Relaxed structures from a DFT study of interstitial H near the interface of HfO2/SiO2 on Si(110)

They can include metastable forms and reference structures, such as a clean host or a free molecule. Learned potentials proposed many of the starting structures, and made any amorphous part.

A periodic cell (H5Hf34O130Si122, charge -1), relaxed in r2SCAN:
291
Lattice="10.8885 0 0 0 11.549 0 -0.6497 0.8591 35.8661" pbc="T T T"
Si 2.4 5.856 0.158
Si 2.547 9.868 0.233
Si 8.025 5.997 0.285
Si 1.176 7.914 0.308
Si 6.717 7.974 0.264
Si 7.907 10.042 0.335
Si 6.761 3.964 0.354
Si 1.232 0.231 0.549
Si 6.496 0.383 0.512
Si 2.59 2.14 0.469
Si 8.106 2.051 0.512
Si 1.107 3.944 0.533
Si 3.924 5.963 2.085
Si 5.308 7.907 2.188
Si 3.885 9.8 2.218
Si 5.355 4.068 2.281
Si 9.341 5.978 2.281
Si 10.73 7.915 2.285
Si 9.331 9.852 2.271
Si 5.185 0.205 2.396
Si 10.772 0.169 2.449
Si 9.439 2.097 2.416
Si 3.931 2.178 2.385
Si 10.702 4.053 2.448
Si 2.597 5.983 4.132
Si 6.641 0.182 4.246
Si 6.661 4.069 4.239
Si 8.013 5.992 4.221
Si 1.192 7.889 4.218
Si 6.618 7.889 4.171
Si 2.574 9.791 4.204
Si 7.999 9.804 4.22
Si 1.249 0.182 4.31
Si 7.99 2.116 4.263
Si 2.551 2.153 4.289
Si 1.211 4.084 4.316
Si 3.918 5.974 6.125
Si 5.288 7.886 6.115
Si 3.939 9.807 6.14
Si 5.287 0.193 6.162
Si 10.727 0.188 6.172
Si 3.937 2.13 6.191
Si 9.37 2.126 6.189
Si 5.292 4.057 6.157
Si 10.732 4.062 6.234
Si 9.364 5.982 6.155
Si 10.748 7.887 6.167
Si 9.362 9.805 6.161
Si 1.229 11.736 8.048
Si 6.639 0.197 8.085
Si 2.583 2.122 8.125
Si 8.008 2.126 8.123
Si 6.639 4.045 8.089
Si 2.59 5.957 8.116
Si 7.998 5.975 8.065
Si 1.234 7.892 8.087
Si 6.616 7.88 8.053
Si 2.589 9.815 8.084
Si 7.986 9.8 8.092
Si 1.217 4.043 8.162
Si 9.421 5.983 9.934
Si 10.708 11.725 9.893
Si 9.412 2.119 10.035
Si 5.314 4.019 10.042
Si -0.122 7.901 10.004
Si 5.25 7.874 9.977
Si 9.365 9.803 10.009
Si 5.275 11.747 10.002
Si 3.895 2.131 10.096
Si -0.145 4.063 10.098
Si 3.918 5.919 10.105
Si 3.917 9.818 10.052
Si 8.076 5.98 11.815
Si 6.697 7.862 11.807
Si 1.15 11.734 11.767
Si 6.827 4.011 11.861
Si 1.27 7.843 11.913
Si 6.684 11.759 11.87
Si 8.109 2.057 11.996
Si 2.405 2.164 11.976
Si 2.533 9.832 11.995
Si 8.04 9.805 11.973
Si 2.581 5.922 12.11
Si 1.044 4.061 12.162
Si 5.172 0.425 13.62
Si 5.388 4.075 13.641
Si 5.382 7.967 13.72
Si -0.113 11.708 13.703
Si 3.863 2.333 13.768
Si 9.27 5.995 13.813
Si -0.061 7.762 13.813
Si 4.127 9.908 13.76
Si 9.519 9.678 13.866
Si 4.102 5.96 13.981
Si 9.238 1.888 14.117
Si 10.432 3.992 14.155
O 1.266 11.867 14.657
H 5.93 0.652 14.849
H 8.278 6.215 14.901
O 6.397 8.314 14.962
O 0.847 7.748 15.219
O 3.445 2.71 15.341
O 5.712 3.919 15.252
O 8.791 9.315 15.309
O 8.271 1.447 15.399
O 3.878 9.726 15.389
O 3.667 5.451 15.51
O 0.246 4.25 15.647
Si 7.302 9.209 15.944
O 6.862 10.764 16.093
Si 4.237 3.978 16.17
Si 1.257 11.527 16.228
O 0.46 10.125 16.327
Si 7.638 0.551 16.619
Si 0.946 8.603 16.583
Si 3.455 9.925 16.913
O 2.687 11.356 16.949
O 0.448 1.118 16.973
Si -0.177 4.525 17.175
O 2.443 8.677 17.199
H 2.821 4.003 17.265
O 9.303 5.338 17.29
O 7.208 8.484 17.363
O 6.562 1.377 17.511
O 4.973 3.814 17.632
O 8.809 11.593 17.623
O -0.035 8.06 17.714
O 10.434 3.176 18.013
O 0.895 5.399 17.997
O 4.549 9.951 18.105
Si 0.462 1.91 18.357
Si 8.628 5.751 18.68
O 7.037 5.893 18.654
O 1.941 2.234 18.944
Si 6.507 1.793 19.082
Hf 3.633 3.706 19.087
O 8.998 7.319 19.146
Hf 6.852 7.934 19.193
Si 10.491 8.002 19.267
O 7.341 3.125 19.368
Hf 9.113 11.132 19.497
O -0.137 1.026 19.617
Si 1.246 5.569 19.582
O 4.764 7.913 19.638
O 4.999 1.992 19.723
O 2.845 5.576 19.694
Si 4.229 9.492 19.652
O 7.257 0.588 19.95
O 7.717 9.606 19.917
O 0.611 7.011 20.046
O 10.373 9.449 19.99
O 9.001 4.981 20.057
O 2.725 9.82 20.092
O 0.598 4.376 20.46
O 4.997 4.779 20.485
Hf 6.966 4.551 20.681
O 5.22 10.111 20.766
Hf 1.618 1.514 21.017
O 2.997 2.987 21.016
O 6.686 6.74 21.004
Hf 4.469 6.619 21.358
O 9.028 11.302 21.538
Hf 6.902 10.78 21.613
O 3.158 12.059 21.759
Hf 4.573 2.144 21.856
Hf 10.083 4.651 21.885
O 6.378 3.074 22.042
O 3.063 7.967 21.979
O 0.711 11.224 21.973
O 9.514 7.469 22.066
Hf 2.46 10.016 22.098
Hf 9.974 9.446 22.232
O 8.064 5.034 22.494
O 7.789 9.237 22.65
O 5.638 12.048 22.584
O 9.419 2.873 22.658
O 0.997 2.208 22.778
O 3.361 5.584 22.754
Hf 7.715 7.125 22.796
O 0.929 8.796 22.925
O 0.475 5.569 22.974
O 5.579 7.397 23.081
Hf 10.133 0.896 23.185
Hf 1.763 6.989 23.408
O 3.733 2.911 23.669
Hf 7.558 2.912 23.715
O 3.747 10.039 23.718
O 8.206 0.965 23.849
O 9.816 10.525 23.895
O 5.964 4.694 24.422
Hf 3.996 4.832 24.474
Hf 4.922 11.717 24.507
Hf 4.842 8.51 24.569
O 6.233 10.163 24.587
Hf 1.885 2.327 24.679
O 8.324 6.702 24.734
O 6.035 1.887 24.782
O 3.301 7.133 24.81
O 0.164 1.194 24.974
O 3.086 0.796 25.212
O 2.062 4.301 25.228
O 0.663 6.829 25.344
Hf 8.239 10.572 25.334
O 7.939 3.524 25.624
Hf 7.127 5.451 25.987
O 5.854 7.102 25.966
O 9.628 9.207 25.955
Hf 9.767 7.339 26.098
O 8.854 12.048 26.438
O 3.885 5.418 26.614
O 4.471 9.239 26.556
O 5.196 11.816 26.587
Hf 6.437 2.346 26.715
O 1.578 2.08 26.848
Hf 1.742 5.695 26.753
O 7.332 9.898 27.028
Hf -0.136 12.095 27.002
O 4.389 2.575 27.171
O 8.549 6.151 27.322
O 1.71 10.853 27.333
Hf 3.22 0.816 27.36
O 6.226 4.271 27.395
Hf 4.443 7.349 27.414
O 0.123 4.706 27.536
O 2.423 7.557 27.58
Hf 5.68 10.23 27.861
O -0.167 7.456 27.979
Hf 1.103 9.056 28.236
O -0.458 1.781 28.445
Hf 4.378 4.196 28.386
O 2.44 4.58 28.443
O 10.367 10.475 28.44
O 6.799 1.581 28.48
Hf 1.019 3.066 28.651
O 5.327 8.521 28.897
Hf 9.755 5.696 28.952
O 4.896 6.074 28.992
O 4.254 11.451 28.982
O 2.602 1.856 29.237
O 8.239 4.637 29.708
O 8.035 11.281 29.688
Si 9.515 10.651 29.816
Si 7.29 1.147 29.945
O 0.178 4.345 30.106
O 1.727 8.988 30.05
O 4.664 3.307 30.291
O 9.271 9.178 30.341
Hf 4.076 1.153 30.547
O 8.316 2.198 30.596
O 9.734 6.735 30.649
Hf 5.354 7.243 30.585
O -0.458 11.505 30.838
O 6.002 0.921 30.889
Si 8.157 3.748 31.045
O 7.221 7.582 30.987
Si 8.786 7.911 31.189
O 3.985 8.411 31.346
Si 2.39 8.499 31.461
O 0.426 2.322 31.636
Si 0.041 3.905 31.676
Si 5.179 4.062 31.685
O 4.831 5.614 31.674
O 6.776 3.904 31.863
O 1.792 7.049 31.877
Si -0.227 0.904 32.107
O 9.377 4.08 32.088
O 3.269 11.792 32.096
O 1.094 4.668 32.638
O 1.99 9.513 32.647
O 8.964 8.329 32.748
O 4.413 3.135 32.805
O 9.274 1.113 32.912
Si 1.286 6.206 33.147
Si 2.269 11.033 33.114
O 0.841 11.78 33.102
O -0.179 6.638 33.647
Si 9.574 7.684 34.073
Si 4.355 3.076 34.431
O 2.271 6.413 34.446
Si 8.964 1.162 34.489
O 2.747 10.949 34.679
O 8.138 2.499 34.908
O 2.814 3.079 34.926
O 5.115 4.423 34.95
O 8.431 6.88 34.888
H 5.16 8.8 34.942
O 8.191 11.337 34.899
O 5.039 1.705 34.986
O 10.249 8.841 34.989
O -0.507 1.282 35.219
H -0.492 4.623 35.264

A periodic cell (H5Hf34O130Si122, charge -1), relaxed in r2SCAN:
291
Lattice="10.8885 0 0 0 11.549 0 -0.6497 0.8591 35.8661" pbc="T T T"
Si 2.409 5.849 0.158
Si 6.712 7.965 0.244
Si 2.547 9.859 0.245
Si 6.759 3.951 0.323
Si 8.022 5.989 0.255
Si 1.184 7.904 0.307
Si 7.909 10.025 0.323
Si 1.23 0.221 0.546
Si 6.5 0.363 0.505
Si 8.101 2.04 0.499
Si 2.588 2.127 0.451
Si 1.111 3.935 0.513
Si 3.929 5.956 2.064
Si 5.309 7.899 2.169
Si 3.89 9.792 2.213
Si 5.358 4.061 2.252
Si 9.335 5.969 2.252
Si 10.724 7.905 2.264
Si 9.329 9.842 2.254
Si 5.185 0.198 2.383
Si 10.764 0.162 2.435
Si 9.434 2.091 2.399
Si 3.934 2.172 2.357
Si 10.697 4.046 2.42
Si 2.598 5.977 4.099
Si 6.642 0.177 4.228
Si 7.988 2.112 4.244
Si 6.66 4.063 4.212
Si 8.01 5.986 4.195
Si 1.191 7.878 4.187
Si 6.616 7.883 4.153
Si 2.569 9.783 4.186
Si 7.995 9.798 4.199
Si 1.25 0.177 4.288
Si 2.546 2.151 4.253
Si 1.207 4.082 4.284
Si 5.276 0.19 6.133
Si 10.727 0.184 6.147
Si 3.935 2.132 6.147
Si 5.287 4.06 6.124
Si 3.903 5.969 6.093
Si 9.361 5.979 6.128
Si 5.281 7.876 6.092
Si 10.748 7.881 6.131
Si 3.936 9.801 6.118
Si 9.366 9.8 6.131
Si 9.373 2.121 6.164
Si 10.73 4.062 6.204
Si 6.632 0.195 8.049
Si 7.987 5.975 8.035
Si 1.244 7.878 8.035
Si 6.605 7.881 8.034
Si 7.974 9.799 8.049
Si 1.232 11.734 8.02
Si 2.573 2.128 8.07
Si 7.996 2.122 8.084
Si 6.632 4.043 8.06
Si 1.222 4.058 8.122
Si 2.62 5.955 8.102
Si 2.584 9.809 8.059
Si 9.414 5.985 9.9
Si 5.215 7.828 9.936
Si -0.136 7.909 9.927
Si 10.703 11.721 9.861
Si 3.902 2.148 10.017
Si 9.4 2.108 9.991
Si -0.164 4.053 10.043
Si 5.277 4.073 9.985
Si 3.924 9.806 10.021
Si 9.354 9.807 9.96
Si 5.261 11.749 9.961
Si 3.816 5.928 10.161
Si 6.694 7.873 11.75
Si 6.85 4.012 11.768
Si 8.084 5.992 11.796
Si 1.2 7.909 11.849
Si 1.129 11.731 11.751
Si 6.665 11.761 11.834
Si 2.372 2.167 11.854
Si 8.027 9.814 11.925
Si 8.106 2.05 11.963
Si 2.518 9.839 11.952
Si 0.972 4.015 12.124
Si 2.284 5.954 12.455
Si 5.415 4.069 13.535
Si 5.144 0.417 13.588
Si 3.843 2.344 13.605
Si 5.399 7.997 13.667
Si 4.088 9.901 13.737
Si -0.145 11.694 13.692
H 1.464 6.043 13.816
Si 9.279 6.001 13.802
Si -0.076 7.79 13.779
Si 9.472 9.679 13.836
Si 4.139 5.983 13.884
Si 9.209 1.89 14.11
Si 10.408 3.972 14.15
O 1.22 11.802 14.68
H 5.88 0.652 14.833
H 8.271 6.221 14.882
O 6.372 8.359 14.948
O 3.328 2.786 15.154
O 5.725 3.851 15.199
O 0.808 7.958 15.197
O 8.748 9.407 15.312
O 8.219 1.454 15.396
O 3.692 5.477 15.432
O 3.85 9.706 15.377
O 0.222 4.194 15.672
Si 4.221 3.982 15.88
Si 7.268 9.247 15.938
O 6.804 10.789 16.181
Si 1.245 11.577 16.264
Si 7.595 0.592 16.632
Si 0.885 8.7 16.607
O 0.379 10.24 16.552
Si 3.436 9.937 16.895
O 2.704 11.388 16.931
O 0.54 1.255 16.982
Si -0.141 4.502 17.198
O 2.387 8.733 17.223
O 9.404 5.407 17.366
O 7.189 8.477 17.351
O 6.521 1.436 17.54
O 4.167 3.835 17.477
O -0.071 8.019 17.694
O 8.781 11.684 17.653
O 1.064 5.249 18
O 10.395 3.197 18.091
O 4.524 9.936 18.104
Si 0.479 1.962 18.406
Si 8.642 5.765 18.72
O 7.049 5.884 18.662
O 1.938 2.346 19.027
Si 6.515 1.813 19.119
O 8.975 7.338 19.191
Hf 6.851 7.947 19.174
Si 10.477 8.007 19.248
O 7.309 3.177 19.361
Hf 3.656 3.719 19.356
Hf 9.134 11.146 19.489
O -0.086 1.011 19.632
Si 1.256 5.55 19.601
O 4.769 7.912 19.669
Si 4.221 9.491 19.651
O 5.011 2.055 19.784
O 2.845 5.588 19.836
O 7.718 9.636 19.876
O 7.27 0.625 19.981
O 0.588 6.987 20.001
O 10.383 9.448 19.985
O 9.002 4.997 20.105
O 2.728 9.809 20.133
O 0.591 4.38 20.496
O 5.022 4.784 20.527
Hf 7 4.564 20.737
O 5.227 10.131 20.745
O 6.699 6.73 21.025
Hf 1.622 1.478 21.074
O 3.004 2.965 21.16
Hf 4.491 6.647 21.414
O 9.044 11.304 21.536
Hf 6.916 10.77 21.591
O 3.183 12.036 21.794
Hf 10.103 4.674 21.93
Hf 4.602 2.108 21.983
O 3.088 7.972 22.024
O 0.728 11.211 21.997
O 6.399 3.066 22.072
O 9.551 7.449 22.1
Hf 2.49 10.006 22.14
Hf 9.995 9.439 22.23
O 8.079 5.033 22.547
O 7.797 9.219 22.595
O 5.668 12.009 22.631
O 9.453 2.882 22.683
O 1.02 2.171 22.832
O 3.399 5.585 22.803
Hf 7.735 7.136 22.814
O 0.522 5.558 23.01
O 0.947 8.792 22.951
O 5.604 7.411 23.111
Hf 10.143 0.885 23.225
Hf 1.786 6.991 23.456
O 3.76 2.896 23.737
Hf 7.591 2.922 23.75
O 3.79 10.03 23.759
O 8.242 0.987 23.899
O 9.794 10.497 23.895
O 5.979 4.697 24.45
Hf 4.012 4.834 24.533
Hf 4.877 8.502 24.622
O 6.292 10.132 24.634
Hf 4.978 11.684 24.577
Hf 1.911 2.299 24.743
O 6.055 1.886 24.794
O 8.333 6.751 24.76
O 3.327 7.14 24.844
O 0.191 1.149 25.011
O 3.134 0.772 25.26
O 2.075 4.282 25.273
O 0.682 6.82 25.369
Hf 8.283 10.551 25.405
O 7.963 3.533 25.651
Hf 7.15 5.461 26.013
O 5.865 7.096 26.005
O 9.728 9.237 26.011
Hf 9.796 7.355 26.126
O 8.872 12.04 26.49
O 3.889 5.422 26.648
O 4.509 9.25 26.606
O 5.278 11.817 26.64
Hf 6.449 2.355 26.737
Hf 1.745 5.682 26.803
O 1.6 2.053 26.887
Hf -0.104 12.073 27.046
O 7.376 9.83 27.068
O 4.401 2.575 27.177
O 8.577 6.15 27.334
Hf 3.26 0.801 27.412
O 6.23 4.288 27.403
O 1.741 10.845 27.377
Hf 4.457 7.348 27.461
O 0.139 4.67 27.564
O 2.444 7.554 27.608
Hf 5.737 10.21 27.923
O -0.126 7.419 27.991
Hf 1.118 9.048 28.26
Hf 4.395 4.186 28.414
O 6.808 1.667 28.524
O -0.431 1.759 28.485
O 2.455 4.563 28.476
O -0.509 10.456 28.461
Hf 1.037 3.047 28.703
O 5.361 8.506 28.941
Hf 9.77 5.677 28.977
O 4.895 6.065 29.028
O 4.302 11.445 29.017
O 2.635 1.838 29.264
O 8.022 11.3 29.635
O 8.251 4.628 29.729
Si 9.486 10.633 29.812
Si 7.305 1.169 29.965
O 0.19 4.344 30.127
O 1.731 8.98 30.07
O 4.691 3.298 30.299
O 9.166 9.16 30.289
Hf 4.106 1.147 30.597
O 8.345 2.195 30.625
O 9.748 6.745 30.645
Hf 5.351 7.213 30.639
O 6.032 0.917 30.921
O -0.494 11.462 30.854
O 7.22 7.513 31.048
Si 8.172 3.745 31.073
Si 8.778 7.898 31.197
O 3.987 8.403 31.365
Si 2.391 8.48 31.483
O 0.419 2.3 31.605
Si 0.053 3.887 31.696
Si 5.188 4.04 31.708
O 4.818 5.586 31.708
O 6.786 3.9 31.881
O 1.801 7.021 31.867
Si -0.234 0.883 32.105
O 9.393 4.08 32.11
O 3.284 11.753 32.104
O 1.113 4.643 32.648
O 9.004 8.358 32.731
O 1.983 9.489 32.666
O 4.416 3.075 32.786
O 9.274 1.107 32.907
Si 2.271 11.011 33.129
O 0.851 11.769 33.082
Si 1.292 6.189 33.15
O -0.182 6.624 33.616
Si 9.589 7.685 34.06
Si 4.353 3.038 34.424
O 2.277 6.413 34.436
Si 8.965 1.148 34.488
O 2.748 10.941 34.684
O 8.426 6.888 34.849
O 8.141 2.487 34.895
O 2.808 3.05 34.898
O 5.118 4.392 34.911
H 5.16 8.799 34.917
O 8.191 11.322 34.882
O 5.039 1.671 34.972
O -0.614 8.834 34.969
O -0.497 1.262 35.199
H -0.477 4.622 35.232

A periodic cell (H5Hf34O130Si122, charge -1), relaxed in r2SCAN:
291
Lattice="10.8885 0 0 0 11.549 0 -0.6497 0.8591 35.8661" pbc="T T T"
Si 2.396 5.841 0.158
Si 2.542 9.852 0.24
Si 6.752 3.945 0.34
Si 8.017 5.979 0.271
Si 1.174 7.898 0.31
Si 6.705 7.953 0.251
Si 7.896 10.018 0.326
Si 6.486 0.359 0.505
Si 8.092 2.03 0.507
Si 2.58 2.12 0.453
Si 1.1 3.927 0.517
Si 1.223 0.212 0.551
Si 3.918 5.943 2.073
Si 5.3 7.887 2.177
Si 3.879 9.78 2.217
Si 5.348 4.049 2.266
Si 9.33 5.958 2.269
Si 10.719 7.894 2.276
Si 9.322 9.831 2.258
Si 10.76 0.148 2.445
Si 5.173 0.186 2.385
Si 9.43 2.077 2.405
Si 3.923 2.16 2.364
Si 10.691 4.034 2.428
Si 2.586 5.962 4.108
Si 6.633 0.162 4.228
Si 7.981 2.094 4.248
Si 6.654 4.047 4.221
Si 8.004 5.971 4.21
Si 1.182 7.867 4.203
Si 6.611 7.868 4.158
Si 2.563 9.769 4.195
Si 7.989 9.784 4.203
Si 1.241 0.161 4.301
Si 2.538 2.134 4.261
Si 1.2 4.065 4.293
Si 5.275 0.172 6.137
Si 5.282 4.036 6.133
Si 3.908 5.952 6.092
Si 9.352 5.961 6.146
Si 5.277 7.863 6.099
Si 10.735 7.866 6.145
Si 3.93 9.784 6.125
Si 9.354 9.784 6.139
Si 10.721 0.166 6.163
Si 3.928 2.11 6.154
Si 9.363 2.102 6.17
Si 10.719 4.042 6.209
Si 6.605 7.859 8.037
Si 1.226 11.711 8.038
Si 2.572 2.104 8.078
Si 7.996 2.101 8.098
Si 1.202 4.02 8.132
Si 6.633 4.024 8.063
Si 2.575 5.934 8.068
Si 7.987 5.955 8.062
Si 1.221 7.871 8.058
Si 2.582 9.786 8.069
Si 7.972 9.779 8.062
Si 6.627 11.723 8.054
Si 9.407 5.963 9.937
Si 10.696 11.697 9.879
Si 3.894 2.109 10.031
Si 9.398 2.09 10.007
Si 5.312 4.005 10.014
Si 3.908 5.901 10.04
Si 5.255 7.844 9.971
Si -0.142 7.885 9.967
Si 3.908 9.786 10.038
Si 9.347 9.784 9.977
Si 5.253 11.717 9.959
Si -0.164 4.038 10.065
Si 6.869 4.003 11.812
Si 6.715 7.822 11.807
Si 1.114 11.704 11.773
Si 6.647 11.728 11.826
Si 2.369 2.138 11.862
Si 8.147 5.958 11.885
Si 1.237 7.841 11.872
Si 8.015 9.79 11.934
Si 8.08 2.01 11.956
Si 2.529 5.902 11.995
Si 2.514 9.815 11.975
Si 1.014 4.023 12.123
Si 5.379 4.072 13.528
Si 5.146 0.402 13.587
Si 3.839 2.313 13.613
Si 5.37 7.976 13.693
Si -0.158 11.685 13.717
Si 4.062 5.97 13.808
Si -0.062 7.795 13.794
Si 9.465 9.666 13.833
Si 4.086 9.897 13.759
Si 9.38 5.937 13.909
Si 9.17 1.849 14.08
Si 10.476 3.855 14.181
O 1.182 11.859 14.71
H 5.891 0.663 14.819
H 8.353 6.183 14.96
O 6.342 8.304 14.973
O 0.914 8.008 15.125
O 3.332 2.737 15.157
O 5.661 3.935 15.192
O 3.518 5.433 15.301
O 8.73 9.33 15.279
O 8.194 1.437 15.371
O 3.856 9.722 15.388
O 0.291 3.739 15.647
Si 4.144 4 15.863
Si 7.256 9.211 15.946
O 6.808 10.765 16.125
H 0.419 5.923 16.158
Si 1.204 11.587 16.298
O 0.378 10.209 16.492
Si 7.576 0.572 16.622
Si 0.907 8.681 16.587
Si 3.427 9.959 16.91
O 2.68 11.398 16.924
Si 0.089 4.743 17.015
O 0.455 1.186 17.072
O 2.399 8.733 17.221
O 9.469 5.414 17.405
O 7.189 8.468 17.36
O 6.498 1.421 17.513
O 4.117 3.916 17.454
O 8.753 11.65 17.634
O -0.07 8.025 17.666
O 10.558 3.389 18.02
O 1.344 5.162 18.123
O 4.522 9.966 18.102
Si 0.45 2.079 18.398
Si 8.693 5.729 18.729
O 7.09 5.865 18.685
O 1.953 2.307 19.031
Si 6.484 1.824 19.095
O 8.989 7.332 19.207
Hf 6.886 7.925 19.199
Si 10.474 8.027 19.224
O 7.301 3.172 19.339
Hf 3.576 3.779 19.343
Hf 9.136 11.197 19.492
Si 4.228 9.493 19.647
O -0.173 1.152 19.651
O 4.973 2.085 19.737
Si 1.301 5.593 19.68
O 4.791 7.925 19.654
O 10.371 9.479 19.95
O 7.71 9.646 19.88
O 7.236 0.631 19.959
O 2.882 5.688 20.026
O 0.594 7.03 19.989
O 9.012 4.989 20.146
O 2.723 9.788 20.112
O 5.024 4.76 20.495
O 0.622 4.432 20.578
Hf 7.004 4.562 20.723
O 5.202 10.147 20.757
Hf 1.597 1.506 21.05
O 6.676 6.721 21.033
O 2.984 2.999 21.152
Hf 4.452 6.626 21.381
O 9.022 11.321 21.535
Hf 6.903 10.776 21.583
O 3.168 12.053 21.748
Hf 4.592 2.12 21.929
Hf 10.096 4.705 21.968
O 3.093 7.987 22.04
O 0.713 11.227 21.964
O 6.395 3.065 22.062
O 9.53 7.454 22.1
Hf 2.483 10.023 22.113
Hf 9.977 9.443 22.213
O 8.056 5.038 22.568
O 7.782 9.227 22.592
O 5.655 12.033 22.618
O 9.449 2.9 22.71
O 1.011 2.179 22.832
O 3.401 5.6 22.834
Hf 7.709 7.139 22.823
O 0.936 8.81 22.932
O 0.507 5.602 23.057
O 5.601 7.42 23.123
Hf 10.133 0.896 23.215
Hf 1.788 7.023 23.471
O 3.759 2.886 23.722
Hf 7.581 2.94 23.748
O 3.779 10.057 23.741
O 8.236 0.995 23.906
O 9.783 10.502 23.88
O 5.982 4.694 24.456
Hf 4.014 4.809 24.528
Hf 4.86 8.521 24.6
O 6.278 10.159 24.628
Hf 4.967 11.711 24.558
Hf 1.898 2.3 24.727
O 6.056 1.898 24.805
O 8.331 6.767 24.771
O 3.31 7.178 24.876
O 0.183 1.143 25.007
O 3.121 0.779 25.258
O 2.069 4.28 25.27
O 0.671 6.849 25.398
Hf 8.273 10.579 25.386
O 7.963 3.542 25.658
Hf 7.147 5.473 26.014
O 5.862 7.104 26.003
O 9.727 9.272 26.015
Hf 9.782 7.388 26.137
O 8.856 12.059 26.494
O 3.887 5.422 26.64
O 4.496 9.258 26.597
O 5.256 11.825 26.633
Hf 6.459 2.362 26.74
Hf 1.745 5.686 26.788
O 1.589 2.06 26.882
Hf -0.119 12.077 27.043
O 7.369 9.847 27.056
O 4.4 2.58 27.18
O 8.569 6.166 27.346
Hf 3.25 0.809 27.398
O 6.232 4.292 27.409
Hf 4.446 7.356 27.44
O 1.732 10.851 27.376
O 0.133 4.691 27.567
O 2.429 7.553 27.62
Hf 5.724 10.22 27.899
O -0.158 7.454 28.017
Hf 1.116 9.056 28.261
Hf 4.391 4.195 28.405
O 6.803 1.651 28.527
O -0.437 1.765 28.487
O 2.45 4.571 28.471
O -0.511 10.466 28.474
Hf 1.032 3.056 28.686
O 5.345 8.518 28.931
Hf 9.767 5.694 28.974
O 4.891 6.076 29.016
O 4.29 11.45 29.015
O 2.625 1.849 29.264
O 8.249 4.641 29.734
O 8.032 11.304 29.668
Si 9.497 10.644 29.829
Si 7.3 1.17 29.973
O 0.186 4.341 30.13
O 1.729 8.993 30.078
O 4.686 3.304 30.3
O 9.194 9.175 30.331
Hf 4.098 1.15 30.581
O 8.336 2.204 30.634
Hf 5.348 7.231 30.615
O 9.745 6.743 30.665
O 6.023 0.925 30.927
O -0.473 11.473 30.867
O 7.216 7.534 31.034
Si 8.166 3.756 31.073
Si 8.776 7.901 31.203
O 3.987 8.41 31.374
Si 2.392 8.494 31.483
O 0.421 2.309 31.643
Si 0.047 3.895 31.697
Si 5.185 4.055 31.699
O 4.817 5.602 31.698
O 6.782 3.912 31.887
O 1.797 7.038 31.882
Si -0.228 0.89 32.12
O 9.387 4.086 32.117
O 3.277 11.774 32.112
O 1.105 4.654 32.655
O 1.985 9.499 32.674
O 4.413 3.103 32.796
O 8.977 8.339 32.752
O 9.271 1.1 32.918
Si 2.271 11.022 33.13
O 0.847 11.776 33.114
Si 1.291 6.196 33.153
O -0.174 6.632 33.65
Si 9.577 7.677 34.074
Si 4.346 3.048 34.424
O 2.277 6.406 34.449
Si 8.951 1.142 34.491
O 2.751 10.941 34.693
O 8.124 2.48 34.904
O 2.803 3.05 34.908
O 5.104 4.397 34.939
O 8.429 6.868 34.878
H 5.148 8.782 34.93
O 8.174 11.316 34.888
O 5.031 1.679 34.978
O 10.246 8.832 34.994
O -0.524 1.256 35.228
H -0.495 4.61 35.245
